Compound & Space group & Case & Functional & Remark & Result \\
\hline
Sn6SiO8 & I-4m2 & Zr substituting for Sn, 1 in 12 & DFT-PBEsol & doubtful: the moment doesn't fit the electron count, so bands are partly filled on this k-mesh & total spin moment m$_{s}$ of the cell 0.597 Bohr magnetons; highest spin moment of any atom 0.041 Bohr magnetons \\
sodium strontium orthoborate & P2$_{1}$/c, No. 14 & neutral B vacancy, supercell size: 48 atoms & DFT-PBEsol & - & total spin moment m$_{s}$ of the cell 3 Bohr magnetons; highest spin moment of any atom 0.917 Bohr magnetons \\
CaGeP$_{2}$O$_{8}$ & C2/c, No. 15 & substitutional Bi on the Ge site, 1/4 substitution & r2SCAN+D3(BJ)-ATM & - & total spin moment m$_{s}$ of the cell 1 Bohr magnetons; highest spin moment of any atom 0.127 Bohr magnetons \\
GaAl$_{3}$As$_{4}$ & R3m, No. 160 & substitutional Pb on the Al site (site 4 of 6), 1/18 substitution & DFT-PBEsol & doubtful & total spin moment m$_{s}$ of the cell 0.248 Bohr magnetons; highest spin moment of any atom 0.029 Bohr magnetons \\
Mn$_{2}$Cl$_{2}$BrI & Cm, No. 8 & neutral Br-on-I antisite, supercell size: 24 atoms & vdW-DF-cx & - & total spin moment m$_{s}$ of the cell 0.000 Bohr magnetons; highest spin moment of any atom 4.493 Bohr magnetons \\
HfTiV$_{2}$Se$_{8}$ & - & neutral Se vacancy (next to 2 Hf and 1 V) in a sheet, supercell size: 36 atoms & HISS & doubtful & total spin moment m$_{s}$ of the cell 8.898 Bohr magnetons \\
SbTeCl & P3m1, No. 156 & neutral Cl vacancy, supercell size: 27 atoms & DFT (LDA) & doubtful & total spin moment m$_{s}$ of the cell 0.004 Bohr magnetons; highest spin moment of any atom 0.000 Bohr magnetons \\
Ni & Fm-3m & Pb substituting for Ni, 1 in 27 & DFT (LDA) & doubtful & total spin moment m$_{s}$ of the cell 13.65 Bohr magnetons \\
Fe$_{2}$IrCo$_{2}$NiGa$_{2}$ & P$\bar{4}$m2, No. 115 & substitutional Pd on the Ni site, 1/4 substitution & DFT-r2SCAN & doubtful & total spin moment m$_{s}$ of the cell 41.38 Bohr magnetons \\
CaPS$_{3}$ & P2$_{1}$/c, No. 14 & substitutional I on the S site (site 3 of 3), 1/24 substitution & DFT-PBEsol & - & total spin moment m$_{s}$ of the cell 1 Bohr magnetons; highest spin moment of any atom 0.216 Bohr magnetons \\
Rb$_{3}$NaBe$_{2}$F$_{8}$ & P$\bar{3}$m1, No. 164 & substitutional Li on the Be site, 25% Li substitution & r2SCAN+rVV10 & - & total spin moment m$_{s}$ of the cell 1 Bohr magnetons; highest spin moment of any atom 0.244 Bohr magnetons \\
silver tetracyanoborate & P$\bar{4}$3m, No. 215 & substitutional Te on the Ag site, 1/4 substitution & rev-vdW-DF2 & - & total spin moment m$_{s}$ of the cell 0.999 Bohr magnetons; highest spin moment of any atom 0.456 Bohr magnetons \\
ZnWO4 & P2/c & Si substituting for Zn, 1 in 4 & r2SCAN+rVV10 & - & total spin moment m$_{s}$ of the cell 2 Bohr magnetons; highest spin moment of any atom 0.411 Bohr magnetons \\
chalcopyrite cadmium germanium arsenide & I$\bar{4}$2d, No. 122 & substitutional Mn on the Cd site, 1/8 substitution & DFT-PBEsol & - & total spin moment m$_{s}$ of the cell 4.924 Bohr magnetons; highest spin moment of any atom 3.960 Bohr magnetons \\
SrCu$_{2}$B$_{2}$O$_{6}$ & I4/mcm, No. 140 & neutral native O interstitial, supercell size: 44 atoms & DFT-PBEsol & not the ground state; doubtful: the moment doesn't fit the electron count, so bands are partly filled on this k-mesh & total spin moment m$_{s}$ of the cell 6.144 Bohr magnetons; highest spin moment of any atom 0.592 Bohr magnetons \\
Y$_{2}$ScInN$_{4}$ & C2/m, No. 12 & neutral Y vacancy (site 1 of 2), supercell size: 32 atoms & DFT (LDA) & doubtful: the moment doesn't fit the electron count, so bands are partly filled on this k-mesh & total spin moment m$_{s}$ of the cell 2.291 Bohr magnetons; highest spin moment of any atom 0.339 Bohr magnetons \\
YAlO3 & Pnma & Pd substituting for Al, 1 in 8 & DFT-r2SCAN & - & total spin moment m$_{s}$ of the cell 1 Bohr magnetons; highest spin moment of any atom 0.606 Bohr magnetons \\
rutile germanium dioxide & - & substitutional Mg on the Ge site, 1/8 substitution & DFT (LDA) & doubtful: the moment doesn't fit the electron count, so bands are partly filled on this k-mesh & total spin moment m$_{s}$ of the cell 0.813 Bohr magnetons; highest spin moment of any atom 0.062 Bohr magnetons \\
Ti$_{2}$HgBr$_{4}$ & C2/m, No. 12 & neutral Br vacancy (site 2 of 2), supercell size: 28 atoms & AM05 & - & total spin moment m$_{s}$ of the cell 1 Bohr magnetons; highest spin moment of any atom 0.318 Bohr magnetons \\
V2Sn2S5Se3 & Pm & As substituting for Se (site 2 of 3), 1 in 6 & HSE12s & - & total spin moment m$_{s}$ of the cell 5.489 Bohr magnetons; highest spin moment of any atom 1.785 Bohr magnetons \\
Mg2Cd2SeTe3 & C2 & As substituting for Te (site 2 of 3), 1 in 12 & DFT-PBEsol & doubtful: the moment doesn't fit the electron count, so bands are partly filled on this k-mesh & total spin moment m$_{s}$ of the cell 0.657 Bohr magnetons; highest spin moment of any atom 0.157 Bohr magnetons \\
Na$_{2}$LiRhH$_{6}$ & Fm$\bar{3}$m, No. 225 & neutral Na vacancy, supercell size: 40 atoms & DFT-r2SCAN & - & total spin moment m$_{s}$ of the cell 1 Bohr magnetons; highest spin moment of any atom 0.151 Bohr magnetons \\
BaSrS2O8 & P-3m1 & N substituting for O (1-fold site), 1 in 24 & DFT-r2SCAN & - & total spin moment m$_{s}$ of the cell 1 Bohr magnetons; highest spin moment of any atom 0.510 Bohr magnetons \\
CaGa2As2O7 & R32 & F substituting for O (2-fold site), 1 in 21 & WC & - & total spin moment m$_{s}$ of the cell 0.991 Bohr magnetons; highest spin moment of any atom 0.102 Bohr magnetons \\
TaIrCoAl & R3m, No. 160 & substitutional Ge on the Al site, 1/8 substitution & DFT-HSE06 & doubtful & total spin moment m$_{s}$ of the cell 0.250 Bohr magnetons; highest spin moment of any atom 1.825 Bohr magnetons \\
silver aluminum telluride & I$\bar{4}$2d, No. 122 & substitutional Fe on the Al site, 25% Fe substitution & DFT-r2SCAN & - & total spin moment m$_{s}$ of the cell 5 Bohr magnetons; highest spin moment of any atom 3.650 Bohr magnetons \\
Ge2ZrF8 & C2/m & O substituting for F (site 3 of 3), 1 in 32 & rVV10 & - & total spin moment m$_{s}$ of the cell 1 Bohr magnetons; highest spin moment of any atom 0.192 Bohr magnetons \\
BaLa$_{2}$Te$_{4}$ & Cmcm, No. 63 & substitutional Sb on the Te site (next to 2 Ba and 2 La), 1/16 substitution & DFT-r2SCAN & - & total spin moment m$_{s}$ of the cell 1 Bohr magnetons; highest spin moment of any atom 0.507 Bohr magnetons \\
ScInGaN$_{3}$ & P3m1, No. 156 & neutral Sc vacancy (site 1 of 2), supercell size: 36 atoms & r2SCAN+D3(BJ) & doubtful: the moment doesn't fit the electron count, so bands are partly filled on this k-mesh & total spin moment m$_{s}$ of the cell 2.845 Bohr magnetons; highest spin moment of any atom 0.712 Bohr magnetons \\
GaAlS$_{3}$ & R32, No. 155 & substitutional P on the S site (site 1 of 2), 1/24 substitution & AM05 & - & total spin moment m$_{s}$ of the cell 0.998 Bohr magnetons; highest spin moment of any atom 0.242 Bohr magnetons \\
La$_{3}$CuGeS$_{7}$ & P6$_{3}$, No. 173 & substitutional Bi on the S site (site 2 of 3), 1/14 substitution & DFT-PBEsol & doubtful & total spin moment m$_{s}$ of the cell 0.498 Bohr magnetons; highest spin moment of any atom 0.098 Bohr magnetons \\
strontium molybdate & P2$_{1}$/c, No. 14 & substitutional Ta on the Mo site, 1/4 substitution & DFT-r2SCAN & - & total spin moment m$_{s}$ of the cell 1 Bohr magnetons; highest spin moment of any atom 0.705 Bohr magnetons \\